According to HSE06 with spin-orbit coupling where it matters, over all directions, AgZn2GaSe4 (space group I-42m) has an electron band mass of 0.13 m_0.